Computed values

compound, system, theory, remark, closest bonding distance of adsorbate F to surface Co [angstrom]
"F(ads) on H-precovered Co(0001) (fcc-site H, θ_H = 1 ML)", coverage 1.19 per nm², vdW-DF2, "at best metastable, as a reacted form is lower in r2SCAN+rVV10", 2.14